Computed values

hexagonal Al3CuNiPdHf3 (P-6) was studied in r²SCAN, where its mean atomic volume equals 16.3 A^3/atom.

Within PET-OMAD-S (machine-learned potential), tetragonal PtRhScMg (P-42m) is found to have a mean atomic volume of 15.7 A^3/atom.